DFT results

Crystal, Symmetry, Case, Method, Remark, Overall ΔE per removed atom [eV]
amorphous HfO2 surface with an F coverage of 6.7 nm⁻², -, "reaction Hf* + 4 F* + 2 C2H6(g) → Hf vacancy + HfF2(C2H5)2(g) + 2 HF(g) at a top Hf atom (originally bonded to 5 F and 1 O), A = 1.19 nm² per surface cell", r2SCAN+rVV10, "this method missed its lab check on which materials etch; one patch of a glass that a learned potential made; the surface is metastable, as it has a lower form", 9.17
amorphous AlF3, -, "reaction Al* + 3 F* + 2 HBr(g) → Al vacancy + AlFBr2(g) + 2 HF(g) at a top Al atom (originally bonded to 5 F), A = 1.39 nm² per surface cell", HSE06-D3(BJ)//r2SCAN+rVV10, r2SCAN+rVV10 missed its lab check on which materials etch; one site of one small amorphous model, 4.20
"fluorinated (010)-oriented beta-phase Ga2O3, fluorine areal density 11.6×10¹⁴ cm⁻²", -, "reaction Ga* + 3 F* + CH3OH(g) → Ga vacancy + GaF2(OCH3)(g) + HF(g) at a top Ga atom (originally bonded to 3 F and 2 O), A = 1.37 nm² per surface cell", rev-vdW-DF2//r2SCAN+rVV10, "r2SCAN+rVV10 missed its lab check on which materials etch; the surface is metastable, as it has a lower form", 4.16
bulk crystalline ZnCl2, Pna21, etch reaction ZnCl2(s) + CH3CN(g) → ZnCl2(CH3CN)(g), HSE06-D3(BJ)//r2SCAN+rVV10, only r2SCAN+rVV10 has a lab check's verdict, 0.98